Computed values

## SnGe (Fmmm), Zn substituting for Ge, under +3% of biaxial strain in the (001) plane, 4.17% Zn
DFT (r2SCAN) results
density of states within about 0.4 eV of the Fermi level: 0.450 states/eV per atom